Computed values

Calculations on C4H5N3O2 [P1] with SOGGA yield a calculated energy gap of 2.4 eV. Calculations on CsNaI2O6 [Pm] with r2SCAN yield a calculated energy gap of 3.3 eV. Calculations on Zr4Au4AlGa3 [P-43m] (uniaxial strain ε = +2% along [001]) with r²SCANh yield a calculated energy gap of 1.1 eV. With r2SCAN, we obtain for Au3Sn [Fm-3m] a calculated energy gap of 0.0 eV. Calculations on CdHg3Te4 [Pmn2_1] (under biaxial strain of -0.75% in the (001) plane) with r2SCAN yield a calculated energy gap of 0.0 eV. Calculations on a 2D sheet of Sb2SeS2 with r2SCAN yield a calculated energy gap of 1.2 eV. Calculations on KF5 [I4_1/amd] with HSE06 yield a calculated energy gap of 2.1 eV. Calculations on Cr3Si-type V3Pt (pressurized to 6 GPa) with HSE06 yield a calculated energy gap of 0.0 eV. As measured, V3Pt (A15, Pm-3n) at ambient pressure has a band gap of 0 eV (a metal, no gap). Calculations on BC2V6 [R-3] with PBEsol+DMFT yield a calculated energy gap of 0.0 eV. With vdW-DF3-opt1, we obtain for Ba4Hf3O10 [I4/mmm] a calculated energy gap of 3.7 eV. Calculations on FrAgCu2S2 [C2/m] (C2/m ordered phase, 67% dissimilar pairs) with LAK yield a calculated energy gap of 1.9 eV. With HSE06, we obtain for MgTiAg4 [Cmmm] (uniaxial strain ε = -0.75% along [100]) a calculated energy gap of 0.0 eV. Calculations on SnAs2Se2Te2 [I-4m2] (at the lattice parameters of SnSb2Se2Te2) with PBEsol yield a calculated energy gap of 0.0 eV. With HISS, we obtain for CoPtNi2Si4 [I4mm] (at the lattice parameters of CoPtNi2Al4) a calculated energy gap of 0.0 eV. With DD-RSH-CAM, we obtain for C14H9I [Pnma] (pressurized to 6 GPa) a calculated energy gap of 3.4 eV. Calculations on Pu2Pt2Ge [P4/mbm] with PBEsol (remark: not the ground state) yield a calculated energy gap of 0.0 eV. Calculations on Ba2AgB2Se6 [C2/m] with HSE06 yield a calculated energy gap of 0.0 eV. Calculations on Ba3Zr2O7 [Immm] (at the lattice parameters of Ba3Ti2O7) with HSE06 yield a calculated energy gap of 5.0 eV. Calculations on AgCu3 [C2/m] (under biaxial strain of +2.4% in the (001) plane) with PBEsol yield a calculated energy gap of 0.0 eV. With HSE06, we obtain for In4Al3Sb7 [R3m] (R3m ordered phase, 14% dissimilar pairs) a calculated energy gap of 0.9 eV. With PBEsol+DMFT, we obtain for Ti4VN4 [I4/m] a calculated energy gap of 0.0 eV. With PBEsol0, we obtain for Ca2TiO3F2 [P4/nmm] (at the lattice parameters of Sr2TiO3F2) a calculated energy gap of 4.5 eV. Calculations on CaTiPb2O6 [P4mm] (under biaxial strain of -0.75% in the (001) plane) with HSE06 yield a calculated energy gap of 1.7 eV. Calculations on SnNS3 [R-3] (-2.4% uniaxial strain along [11-20]) with rev-vdW-DF2 yield a calculated energy gap of 0.0 eV. With HSE06+D3, we obtain for C10H6Cl2N2S2 [P-1] a calculated energy gap of 3.5 eV. With HSEsol, we obtain for C4H6O2 [Fdd2] (at 2 GPa) a calculated energy gap of 6.1 eV. Calculations on WAg2Ni2 [C2/m] with r2SCAN yield a calculated energy gap of 0.0 eV. With HSE06, we obtain for Y3Ta2N5O2 [I4/mmm] (at 5 GPa) a calculated energy gap of 1.3 eV. Calculations on Ti2TaNbCo4Al4 [Cm] (under biaxial strain of +3% in the (001) plane) with optB88-vdW yield a calculated energy gap of 0.0 eV. Calculations on BaCuBiS3 [P2_1/m] with PBEsol yield a calculated energy gap of 0.9 eV. With HSE06+D3(BJ), we obtain for C20H16Br4FeS8Se8 [P-1] (uniaxial strain ε = -1% along [010]) a calculated energy gap of 0.0 eV. With PBE0, we obtain for Hf4SnS3Se7 [P3m1] (uniaxial strain ε = -1.6% along [1-100]) a calculated energy gap of 1.5 eV.